Crystal  System  Method  Remark  Result
SiH2Cl2* → SiH2Cl* + Cl* on Si-terminated C54-TiSi2(111) with 17.6 Ti/nm² preadsorbed  1.36 nm² of surface per periodic cell  r2SCAN+rVV10//rev-vdW-DF2  the same calculation in rev-vdW-DF2 missed its lab check on clean surfaces' barriers; the program warned about an electronic state; an adsorbed state may be short-lived; no saddle, as the path falls straight to the products; a reactant or product has no intact minimum; further bonds break past the saddle  peak energy of the proposed pathway relative to the adsorbed products at infinite separation 4.14 eV
the reaction CuCl* → Cu* + Cl* on Al-terminated θ-CuAl2(001) precovered with 21.9 Cu per nm²  1.46 nm² cell  r2SCAN+rVV10//rev-vdW-DF2  the same calculation in rev-vdW-DF2 missed its lab check on clean surfaces' barriers; the surface itself rearranges; the layer rearranges into a lower form than its reference; the layer has a lower arrangement that the search missed; the layer is metastable; no saddle was found on the path; a reactant or product has no intact minimum; the top lies below the separated reactants or products  peak energy of the proposed pathway relative to the adsorbed products at infinite separation -0.40 eV
O3(ads) → O2(ads) + O(ads) on Rh(111) at a Cl precoverage of 4.0 nm⁻²  1.01 nm² of surface per periodic cell  RPBE//rev-vdW-DF2  a stray imaginary mode, so a lower structure may lie near; no saddle was found on the path  peak energy of the proposed pathway relative to the adsorbed products at infinite separation 2.27 eV; highest energy on the proposed pathway, relative to the vapour-phase reactant -1.31 eV
*O3 → *O2 + *O on Ru(0001) predosed with oxygen to 5.9 atoms nm⁻²  1.02 nm² of surface per periodic cell  optB88-vdW//rev-vdW-DF2  the same calculation in rev-vdW-DF2 missed its lab check on clean surfaces' barriers; no saddle, as the path falls straight to the products; a reactant or product has no intact minimum  peak energy of the proposed pathway relative to the adsorbed products at infinite separation 2.49 eV; highest energy on the proposed pathway, relative to the vapour-phase reactant -3.22 eV
the reaction MoBr4* → MoBr3* + Br* on Mo(110) precovered with 5.3 Br per nm²  1.12 nm² cell  optB88-vdW//rev-vdW-DF2  the same calculation in rev-vdW-DF2 missed its lab check on clean surfaces' barriers; the layer rearranges into a higher form than its reference, and a lower one may exist; the barrier may be too high, as the path starts above the reactants' lowest state; no saddle, and the path may rise further  peak energy of the proposed pathway relative to the adsorbed products at infinite separation 1.17 eV